Simulation summary

α-cristobalite SiO2(101) with 4.9 single silanols per nm², surface O atom (bonded to H and Si, and to Fe of the adsorbate; level with the adsorbate-free surface's top heavy atom) beside the adsorbed product of the step O-H* + Fe(iPr-amd)2 → O-Fe(iPr-amd)* + HiPr-amd (iPr-amd = N,N'-diisopropylacetamidinato), coverage 0.61 per nm² / PBEsol ΔSCF on r²SCAN+rVV10 geometries (remark: its lab check passed, but had no case like this; the product may have lower forms; less sure, as electrons probably drifted into a level that the hole pulls down) / O 1s binding energy (referenced to the vacuum level of the adsorbate-free surface, calibrated to one measured line) 538.93 eV / XPS chemical shift of O 1s from the substrate component 0.99 eV
hydroxylated wurtzite ZnO(10-10) bearing terminal OH, bridging OH and H2O at 3.0, 3.0 and 3.0 per nm² respectively, surface O atom (bonded to H and Zn, and to Mg of the adsorbate; 0.1 Å above the adsorbate-free surface's top heavy atom) beside the adsorbed product of the step O-H* + MgCp2 → O-Mg(C5H5)* + CpH, at a coverage of 0.75/nm² / r²SCAN ΔSCF on r²SCAN+rVV10 geometries (remark: its lab check passed, but had no case like this; the product may have lower forms) / O 1s binding energy (referenced to the vacuum level of the adsorbate-free surface, calibrated to one measured line) 536.04 eV / XPS chemical shift of O 1s from the substrate component 1.08 eV / initial-state O 1s chemical shift referenced to the substrate signal -0.45 eV / final-state (screening) contribution to the O 1s binding energy shift from the substrate line 1.53 eV